DFT results

H-covered Si(110), reaction SiH3(g) + H* → SiH4(g) (abstraction by a radical) at a surface Si atom, 1.25 nm² supercell
functional: HSE06-D3(BJ)//r2SCAN+rVV10
remark: not checked against measurements; the surface has already gained unpaired spins
E_ads of the unreacted molecule (negative = bound): -0.34 eV

α-cristobalite SiO₂(101) with 4.9 single Si-OH groups per nm², reaction O-WCl4* + AlMe3 → O-WMeCl3* + AlMe2Cl (ligand swap with a co-reactant; following O-H* + WCl5 → O-WCl4* + HCl; the grafted W is bonded to one O and one OH of the surface), 1.63 nm² supercell
functional: rev-vdW-DF2//r2SCAN+rVV10
remark: not checked against measurements
E_ads of the unreacted molecule (negative = bound): -0.90 eV
E_rxn (separated products vs. separated reactants): -0.57 eV
energy of reaction from isolated reactants to isolated products, at the best site identified: -0.61 eV
reaction energy to the adsorbed product state, referenced to the separated reactants, before desorption: -1.70 eV
desorption energy of the gaseous product: 1.13 eV